[PBEsol ΔSCF on r²SCAN+rVV10 geometries] hydroxyl-covered β-Ga2O3(010) slab with 5.8 terminal and 5.8 bridging OH per nm² of surface, surface Ga atom (bonded to 4 O, and to N of the adsorbate; 1.9 Å below the adsorbate-free surface's top heavy atom) beside the adsorbed product of the step O-Sn(NMe2)3* + H2O → O-Sn(NMe2)2(OH)* + HNMe2 (earlier: Sn(NMe2)4 binds at O-H and loses NMe2 as HNMe2), coverage 0.73 per nm² (remark: its lab check passed, but had no case like this; the product may have lower forms): binding energy offset of the gallium 2p3/2 photoemission peak from the substrate's own peak = 0.06 eV
[HSE06 ΔSCF on r²SCAN+rVV10 geometries] clean (10-10)-oriented GaN surface, surface Ga atom (bonded to 3 N, and to Cl of the adsorbate; 0.2 Å below the adsorbate-free surface's top heavy atom; one of 2 alike) beside reacted SiCl4 (split into Cl3Si (on Ga and N) and Cl (on Ga)), coverage 1.01 per nm² (remark: its lab check passed, but had no case like this; other products may be lower): binding energy offset of the gallium 2p3/2 photoemission peak from the substrate's own peak = 0.46 eV